Calculated properties

compound	symmetry	method	remark	excess enthalpy over a mechanical mixture of Imm2 Cu2GeSe3 and Imm2 Cu2TiSe3 [meV atom⁻¹]
Cu4TiGeSe6	Cm	MS-B86bl	doubtful: it includes the strain energy of another functional's geometry	1.118